PtSr2 (space group P-62m, hexagonal) by r²SCAN -> reflection dip wavelength λ_dip 440 nm, R_min at the reflectivity dip 29 %
AsINa6O5 (space group F-43m, cubic) by r²SCAN -> I 5p orbital occupancy per atom 5.6, band center ε_5p − E_VBM of occupied I states -2.22 eV
CuGaZn6 (space group P4/mmm, tetragonal) by r²SCAN -> average Bader charge of Cu -0.18 e, average Bader charge of Zn 0.05 e, average Bader charge of Ga -0.14 e
LaZn3Al (space group Cmme) by r²SCAN -> plasma frequency ωp 4.71 eV, RMS Fermi velocity 5.89 ×10⁵ m/s, electrical resistivity times electron MFP 14.5 ×10⁻¹⁶ Ω m², ωp,min 4.41 eV, highest plasma frequency ωp in any direction 5.00 eV, ρ × λ (best axis) 13.7 ×10⁻¹⁶ Ω m²
GaHfRuSc (space group P4mm, tetragonal) by r²SCAN -> real part of the dielectric function at 633 nm 3.4, imaginary permittivity ε″ at 633 nm 26
K2PbZn2S4 (space group C2/m) by r²SCAN+rVV10 shifted to the HSE06 gap -> refractive index n (λ → ∞) 2.33, high-frequency dielectric constant ε∞ 5.41, refractive index at 589 nm 2.47, optical anisotropy Δn in the long-wavelength limit 0.091, birefringence (λ = 589 nm) 0.108, direct optical absorption onset E_onset at 1 μm⁻¹ 3.12 eV
AuBa2Sb3 (space group Fmmm, orthorhombic) by r²SCAN+rVV10 -> nearest-neighbour Au–Sb distance 2.66 angstrom, nearest-neighbour Ba–Sb distance 3.50 angstrom
AuCl8H2K (space group P-1, triclinic) by r²SCAN + SOC -> valence-band spin splitting 0.00 meV, spin-splitting coefficient αVB 0.00 eV Å, conduction band spin-splitting energy 0.00 meV, spin-splitting parameter α of the conduction band 0.00 eV Å